Simulation summary

Task: estimate the DFT (LDA) result for Al₀.₇₅Sc₀.₂₅N (wurtzite), Mg content 2.08% and Hf content 2.08% of cation sites (stress-free, Al₃₄Sc₁₂HfMgN₄₈ SQS supercell, one configuration).
Answer: stiffened longitudinal acoustic velocity along c 8.74 km s⁻¹

Task: estimate the DFT-r2SCAN result for a Ge-for-Al substitution (Ge_Al) in tetragonal CuAl₂ in #140 (remark: not checked against measurements).
Answer: dissolution energy of Ge with elemental bulk Ge and Al as reference states 0.56 eV

Q: What does transition-state theory on r2SCAN+rVV10 give for the reaction [C2H3O2]* + Ru(tmm)(CO)3 → [C2H3O2]Ru(tmm)(CO)2* + CO (Ru(tmm)(CO)3 = tricarbonyl(trimethylenemethane)ruthenium) at a full inhibitor layer of acetic acid (bound by AcOH + OH* → C2H3O2* + H2O; 5.7 per nm²), less one molecule per cell, on native cobalt oxide, modelled as wurtzite CoO(0001) with 5.7 bridging OH/nm² (1.40 nm² periodic slab, gas held at 10 Pa) (remark: not checked against measurements; an unconfirmed saddle; with estimated vibrations)?
A: The log10 of net reaction events per site per second at 150 °C, disregarding competing reactions is -27.4, the log10 of net reaction events per site per second at 250 °C, disregarding competing reactions is -22.4 and the log10 of net reaction events per site per second at 350 °C, disregarding competing reactions is -19.0.

Q: What does DFT-PBEsol give for the Σ75 (7-51)[11-2] symmetric tilt grain boundary in bcc Mo (remark: not checked against measurements)?
A: The separation work is 4.73 J/m².

Q: What does rev-vdW-DF2 give for inward diffusion of H at the Ir(111) surface (the most weakly bound atom of an adsorbed layer of 15.5 H atoms/nm² (9 per cell), with the others left on the surface, from its most stable site on the surface to that up to 2.15 Å deep) (remark: not checked against measurements; a lower route may have been missed)?
A: The energy barrier for the entire pathway, neglecting zero-point vibrational energy is 1.09 eV.

Q: What does ωB97M-V//ωB97X-D3(BJ) give for the gas-phase dissociation AlMe2(NCO)⁺ → AlMe2 + NCO⁺ (remark: not checked against measurements)?
A: The ΔE_diss(0 K) is 7.74 eV.

Task: estimate the LAK on r2SCAN geometries result for InP:Si (F-43m, [Si] = 1.2×10²¹ cm⁻³, 6.25% of the P sublattice) (periodically arranged neutral impurities, cell dimensions from r2SCAN+rVV10 for the undoped crystal, no spin-orbit interaction) (remark: not checked against measurements).
Answer: Fermi level position below the valence band maximum of the undoped host at the same hole concentration with a jellium background 0.256 eV

Q: What does PBE0-D3(BJ)//ωB97X-D3(BJ) give for gaseous MoOCl(NEt2) (name: chloro(diethylamido)oxomolybdenum) (remark: the singlet is spin-contaminated, so the true gap may differ much; a ground state's spin is unsure)?
A: The E(singlet) − E(triplet) is 0.15 eV.

Task: estimate the PBE0-D3(BJ) result for the gas-phase reaction V(NHtBu)4 → V(NHtBu)3 + NHtBu.
Answer: d_reactant(V-N), leaving ligand 1.858 Å, overall Wiberg-Mayer bond order between the leaving ligand and the rest of the complex 0.97, reciprocal of the compliance constant of the bond that breaks 309 N/m, Bader charge of the leaving ligand in the reactant -0.50 e and vertical electronic dissociation energy (unrelaxed fragments) 336 kJ/mol

Q: What does r2SCAN+rVV10 give for B-substituted wurtzite GaN (4.17% cation-site substitution) ((0001) layer biaxially strained by 0%, one quasi-random Ga₄₆B₂N₄₈ structure, one polar domain) (remark: not checked against measurements)?
A: The piezoelectric constant e33 is 0.74 C m⁻², the piezoelectric constant e31 is -0.42 C m⁻², the piezoelectric constant e15 is -0.28 C m⁻² and the clamped-film piezoelectric coefficient e31,f is -0.60 C m⁻².

Q: What does transition-state theory on r2SCAN+rVV10 give for the reaction H* + H* → H2(g) (recombinative desorption) at two bonded surface atoms (Ge-H and Ge-H) on H-passivated Si(110) (1.25 nm² surface cell) (remark: this method missed its lab check on barriers; a higher saddle may lie on the way; other bonds change too; the surface rearranged as it relaxed)?
A: The log₁₀ of the first-order rate constant for barrier crossing at 400 °C, in s⁻¹ is -4.3, the log₁₀ of the first-order rate constant for barrier crossing at 600 °C, in s⁻¹ is -0.1, the log₁₀ of the first-order rate constant for barrier crossing at 800 °C, in s⁻¹ is 2.5 and the log₁₀ of the first-order rate constant for barrier crossing at 1000 °C, in s⁻¹ is 4.3.

Q: What does DFT-r2SCAN give for a Te-for-O substitution (Te_O) in α-quartz SiO₂ (net magnetization 2 μB (q = +2), 1 μB (q = +1), metastable geometry for q = +2) (remark: the carrier changes its orbital on the way; one vibration describes it poorly; such barriers missed their lab check, and real ones can be far lower)?
A: The E_b,p (classical, CC diagram, q = +1 before capture) is 0.53 eV.

Task: estimate the r2SCAN-D4/SMD//B3LYP-D4 with no outer waters result for the aqueous conversion of [Cu(C2H8N2)2(H2O)2]²⁺ (octahedral, doublet, ligand bound by 4 amine N) to [Cu(C2H8N2)2]²⁺ (square planar, doublet, ligand bound by 4 amine N) (balanced by liquid water; ligand, in any protonation state: ethylenediamine) (remark: not checked against measurements).
Answer: ΔG°(25 °C) 3.3 kJ/mol

Q: What does scalar-relativistic r2SCAN give for the Sn + Lu system (two neutral atoms in free space) (lowest state found, V(r)/(Z_1Z_2e²/4πε_0r)) (remark: not checked against measurements)?
A: The φ(r = 2.6 Å) is -9.99e-05.

Task: estimate the HSE06 on r2SCAN geometries result for an O atom (bonded to 2 In and 1 Zn; to 3 In and 1 Zn without the defect; 2.80 Å from the defect) at an O vacancy holding two H (charge 0; as two H on metals; the missing O was bonded to 1 In, 1 Ga and 1 Zn; nearest metals Zn at 1.9 Å, Ga at 1.9 Å, In at 2.3 Å, Zn at 3.4 Å and Zn at 3.5 Å) in amorphous InGaZnO_x (In/Ga/Zn molar ratio 5/1/6) (remark: such values missed their lab check; a learned potential made the glass).
Answer: NQCC C_Q for ¹⁷O 3.91 MHz

Task: estimate the rev-vdW-DF2 result for benzene adsorbed on bare NiAl(110) (associative (non-dissociative) adsorption at 1.08 nm⁻²) (remark: the same calculation in r2SCAN+rVV10 missed its lab check).
Answer: adsorption energy (negative if bound) -0.47 eV

Task: estimate the DFT-r2SCAN result for an O atom (bonded to 1 In and 2 Ga; 1.43 Å from the defect) at an O vacancy holding two H (charge +2; as one H on metal and a hydroxyl; the missing O was bonded to 1 Ga and 3 Zn; nearest metals Zn at 1.8 Å, Zn at 1.9 Å, Zn at 2.1 Å, Ga at 2.4 Å and In at 3.4 Å) in amorphous In-Ga-Zn oxide (In:Ga:Zn = 1:2:1) (remark: not checked against measurements; a learned potential made the glass; without the cell's charged background, about 0.2 eV higher per unit of positive charge; with the core hole its sign may differ).
Answer: initial-state contribution to the O 1s binding energy shift from the average over O atoms in the defect-free film 0.46 eV and O 1s BE shift (initial state only, same atom, defective minus pristine) 1.30 eV

Task: estimate the r2SCAN on r2SCAN+rVV10 geometries result for substitutional Nb on the Ti site at the 180° domain wall lying in the (100) plane of tetragonal PbTiO₃ (biaxially clamped to SrTiO₃ along a and b, defect charge state +1, located at (0.5, 0.5, 0.5) of the paraelectric parent cell, periodic wall area 145 Å² per defect, wall moved without bending) (remark: not checked against measurements).
Answer: ΔE‡ for motion of the undefected domain wall, same area of wall 0.783 eV

Task: estimate the scalar-relativistic r2SCAN result for the Mo + I system (two neutral atoms in free space) (lowest state found, a positive value means I is the positive end of the dipole).
Answer: μ(R = 2.4 Å) -3.34 D

Q: What does TASK on r2SCAN geometries give for 3C-SiC (F-43m) with Ga on 1.56% of the C sites (7.6×10²⁰ cm⁻³) (periodic array of neutral dopants, at the undoped r2SCAN lattice, no spin-orbit coupling) (remark: not checked against measurements)?
A: The calculated mean energy of the majority-spin Ga p level in the gap (above the valence band edge) is 0.95 eV, the calculated bottom of the majority-spin Ga p level in the gap (above the valence band edge) is 0.58 eV, the calculated top of the majority-spin Ga p level in the gap (above the valence band edge) is 1.22 eV, the electron filling of the majority-spin gallium p level in the bandgap is 100 % and the share on Ga of the majority-spin Ga p level in the gap is 30 %.

Q: What does ωB97M-V/SMD//B3LYP-D4 give for Si–O bond scission by HF(aq) at SiF₂-O in the SiF₂O(SiH₂O) ring model of strained SiO₂ (microsolvated by 3 extra waters, 1 mol/L etchant, associative route) (remark: this method missed its lab check)?
A: The E_elec(PC) rel. to isolated reactants is -162.9 kJ/mol.

Q: What does ωB97M-V/SMD//B3LYP-D4 give for the third transition state in the aqueous cleavage of the Si-Si bond of Si(OH)-Si under the dimer of a nine-atom cage cut from Si(100) and capped with H (a cluster model of silicon) by OH⁻ (3 further explicit waters, etchant at 1 mol/L, associative path; at this point: H transfer)?
A: The IAO partial charge of the central Si is 1.11 e and the q_IAO(leaving Si) is -0.10 e.

Q: What does r2SCAN ΔSCF on r2SCAN+rVV10 geometries give for a C atom (bonded to O and Co, and to Si and Ti of the surface) of intact adsorbed CoCp(CO)2 on pristine C54 TiSi₂(001) (coverage 0.64 × 10¹⁴ cm⁻²) (remark: not checked against measurements; the thin slab distorts; the surface is metastable, as it has a lower form; at best metastable, as a reacted form is lower; a bond of the surface opens)?
A: The C 1s CLS (ref. C bonded to O and Co in gaseous Co(C5H5)(CO)2, work function of the adsorbate-free surface added) is -3.93 eV, the initial-state part of the C 1s shift (relative to C bonded to O and Co in gaseous CoCp(CO)2, after adding the adsorbate-free surface's work function) is -0.35 eV and the final-state (screening) part of the C 1s shift (relative to C bonded to O and Co in gaseous CoCp(CO)2, after adding the adsorbate-free surface's work function) is -3.58 eV.

Q: What does binary-encounter-Bethe (BEB) theory on Hartree-Fock orbitals with an ωB97M-V threshold give for gaseous SiMeI3 (name: triiodo(methyl)silane) (remark: not checked against measurements)?
A: The ionization rate constant K_iz for Maxwellian electrons at T_e = 2 eV is 9.1e-16 m³/s, the ionization rate constant K_iz for Maxwellian electrons at T_e = 3 eV is 6.9e-15 m³/s, the ionization rate constant K_iz for Maxwellian electrons at T_e = 5 eV is 4e-14 m³/s and the ionization rate constant K_iz for Maxwellian electrons at T_e = 10 eV is 1.8e-13 m³/s.